compound, case, functional, net magnetic moment of the defect with charge -3 [Bohr magnetons]
m-HfO₂, complex of Sc incorporated on the Hf sublattice and Ba incorporated on the Hf sublattice, HSE, 0